Computed values

Crystal  Space group  Functional  Result
W4As  P4/nmm, no. 129  r²SCAN  theoretical density 15.91 g/cm3; ΔE vs. competing phases 94 meV atom⁻¹; atomisation energy per atom 6.89 eV/atom; electronic density of states at the Fermi level N(EF) 0.45 per eV per atom
Al3RhS6  R3, no. 146  rev-vdW-DF2  theoretical density 3.65 g/cm3; ΔE vs. competing phases 39 meV atom⁻¹
BePtBr6  Cm, no. 8  r²SCAN  theoretical density 4.57 g/cm3; ΔE vs. competing phases 78 meV atom⁻¹; atomisation energy per atom 2.75 eV/atom
Mn3Pt7Au2  C2221, no. 20  r²SCAN  theoretical density 17.31 g/cm3; ΔE vs. competing phases 44 meV atom⁻¹; atomisation energy per atom 5.12 eV/atom; electronic density of states at the Fermi level N(EF) 0.59 per eV per atom
Zn2Ga2S5  P1, no. 1  r²SCAN  theoretical density 3.83 g/cm3; ΔE vs. competing phases 35 meV atom⁻¹; atomisation energy per atom 3.48 eV/atom
AcSc7In8F48  P-1, no. 2  r2SCAN0  theoretical density 3.85 g/cm3; ΔE vs. competing phases 25 meV atom⁻¹
Ba4Cu3O6(CO3)  R3m, no. 160  r2SCAN+U  theoretical density 5.96 g/cm3
Sn3O4  P21/c  r²SCAN  theoretical density 6.07 g/cm3; ΔE vs. competing phases 40 meV atom⁻¹; atomisation energy per atom 4.58 eV/atom
CsIn8As7Te2  P-4m2, no. 115  r²SCAN  theoretical density 5.44 g/cm3; ΔE vs. competing phases 14 meV atom⁻¹; atomisation energy per atom 2.96 eV/atom
AlZr3GeSiTe3  Pmn21, no. 31  r2SCAN+rVV10  theoretical density 6.74 g/cm3; ΔE vs. competing phases 41 meV atom⁻¹; atomisation energy per atom 5.09 eV/atom; electronic density of states at the Fermi level N(EF) 0.30 per eV per atom
Ta5MoTe4  Cmmm  LDA  theoretical density 11.87 g/cm3; ΔE vs. competing phases 67 meV atom⁻¹; electronic density of states at the Fermi level N(EF) 0.48 per eV per atom
calcite-type chromium borate  -  r²SCAN  theoretical density 4.26 g/cm3; atomisation energy per atom 6.16 eV/atom
Pr2NiO4  I4/mmm  r²SCAN  theoretical density 7.33 g/cm3; ΔE vs. competing phases 5 meV atom⁻¹
Ag2MgO2  R-3m, no. 166  r²SCAN  theoretical density 7.43 g/cm3; atomisation energy per atom 3.82 eV/atom; electronic density of states at the Fermi level N(EF) 0.472 per eV per atom
Y8Rh3Pd21  P4/mmm, no. 123  r²SCAN  theoretical density 9.89 g/cm3; ΔE vs. competing phases 33 meV atom⁻¹; atomisation energy per atom 5.05 eV/atom; electronic density of states at the Fermi level N(EF) 0.48 per eV per atom
Bi3Mo4Sb3Te8  P3, no. 143  r2SCAN+D4  theoretical density 6.98 g/cm3; ΔE vs. competing phases 76 meV atom⁻¹